Simulation summary

1. Ti2MoAl5 [P4/mmm], Zr substituting for Ti (site 2 of 2), 1 in 8: GAM substitution energy E<sub>sub</sub> 0.21 eV
2. zinc-blende mercury(II) selenide, rhenium on the mercury site, 1 out of 16: MACE-MPA-0 (machine-learned potential) substitution energy E<sub>sub</sub> 2.59 eV
3. MgCd<sub>5</sub>HgTe<sub>7</sub> [P1], bismuth on the tellurium site (site 5 of 7), 1 out of 14: DFT (PBEsol) substitution energy E<sub>sub</sub> 1.80 eV
4. ordered NbWSe<sub>0.5</sub>Te<sub>3.5</sub> [P3m1], bismuth on the tellurium site (site 6 of 7), 1 out of 21: rMS-RPBEl (remark: doubtful: it includes the strain energy of another functional's geometry) substitution energy E<sub>sub</sub> 1.33 eV
5. ordered Hf<sub>0.5</sub>Zr<sub>0.5</sub>Ga<sub>3</sub> [P4/mmm], tin on the gallium site (next to 8 Ga and 4 Hf), 1 out of 24: r2SCAN meta-GGA (remark: doubtful) substitution energy E<sub>sub</sub> 1.17 eV
6. ordered Ta<sub>0.5</sub>Nb<sub>0.5</sub>P [Pc], silicon on the phosphorus site (next to 1 Nb and 5 Ta), 1 out of 16: r²SCAN+D3(BJ)-ATM (remark: doubtful: it includes the strain energy of another functional's geometry) substitution energy E<sub>sub</sub> 1.79 eV
7. SrPdPt2O6 [Cmmm], Ni substituting for Pd, 1 in 4: HSE06 hybrid DFT (remark: doubtful: it includes the strain energy of another functional's geometry) substitution energy E<sub>sub</sub> -0.74 eV
8. ordered Ga<sub>3.5</sub>Al<sub>0.5</sub>N<sub>3</sub>As [P3m1], zinc on the gallium site (site 4 of 7), 1 out of 21: MACE-MPA-0 (machine-learned potential) substitution energy E<sub>sub</sub> -0.24 eV
9. HfCoPtIn [R3m], germanium on the indium site, 1 out of 8: DFT (PBEsol) substitution energy E<sub>sub</sub> 0.17 eV
10. Pd5Au6 [C2/m], Cu substituting for Pd (next to 6 Au and 6 Pd), 1 in 15: PET-OMAD-S (machine-learned potential) substitution energy E<sub>sub</sub> -0.08 eV
11. NbMo<sub>3</sub>Se<sub>7</sub>Te [P1], scandium on the molybdenum site (next to 5 Se and 1 Te), 1 out of 6: PET-OMAD-S (machine-learned potential) (remark: doubtful: it includes the strain energy of another functional's geometry) substitution energy E<sub>sub</sub> -0.57 eV
12. Ba2SrSn2Sb4 [C2/m], Ge substituting for Sb (7-fold site), 1 in 16: r2SCAN meta-GGA substitution energy E<sub>sub</sub> 0.33 eV
13. Cd2Hg4Se3Te3 [Cm], Li substituting for Hg (next to 2 Se and 2 Te), 1 in 12: BEEF-vdW substitution energy E<sub>sub</sub> -1.17 eV
14. InSbSnS [R3m], mercury on the indium site, 1 out of 8: vdW-DF3-opt1 (remark: doubtful: it includes the strain energy of another functional's geometry) substitution energy E<sub>sub</sub> 0.83 eV
15. niobium(II) oxide [Pm-3m], cerium on the niobium site, 1 out of 12: TM (remark: doubtful: it includes the strain energy of another functional's geometry) substitution energy E<sub>sub</sub> 0.20 eV
16. Zr<sub>3</sub>Ir<sub>4</sub> [R-3], palladium on the iridium site (14-fold site), 1 out of 16: DFT-LDA (remark: doubtful: it includes the strain energy of another functional's geometry) substitution energy E<sub>sub</sub> -0.30 eV
17. half-Heusler MgNiSb, silver on the magnesium site, 1 out of 8: optPBE-vdW substitution energy E<sub>sub</sub> 1.30 eV
18. ordered Mg<sub>0.75</sub>Hg<sub>0.25</sub>Te [P-43m], indium on the mercury site, 1 out of 4: SevenNet-0 (machine-learned potential) substitution energy E<sub>sub</sub> -0.31 eV
19. Ta<sub>3</sub>NbMoS<sub>10</sub> [Cm], selenium on the sulfur site (site 7 of 10), 1 out of 30: r²SCAN+SOC (remark: doubtful: it includes the strain energy of another functional's geometry) substitution energy E<sub>sub</sub> 0.46 eV
20. ordered ZnSnAs<sub>1.5</sub>Sb<sub>0.5</sub> [C2], cadmium on the zinc site, 1 out of 8: r2SCAN meta-GGA substitution energy E<sub>sub</sub> 0.29 eV
21. YCuO<sub>3</sub> [Pbcm], sulfur on the oxygen site (next to 2 Cu), 1 out of 24: optB88-vdW (remark: doubtful: it includes the strain energy of another functional's geometry) substitution energy E<sub>sub</sub> 2.26 eV
22. ZrNb2WN4 [P3m1], Mo substituting for Nb (site 1 of 2), 1 in 8: HSE06 hybrid DFT substitution energy E<sub>sub</sub> 1.89 eV
23. SC16 GaAs [Pa-3], Se substituting for As, 1 in 16: DFT (PBEsol) substitution energy E<sub>sub</sub> -0.01 eV
24. Cu<sub>2</sub>CdGeTe<sub>4</sub> [I-42m], bismuth on the tellurium site, 1 out of 16: DFT (PBEsol) substitution energy E<sub>sub</sub> 0.98 eV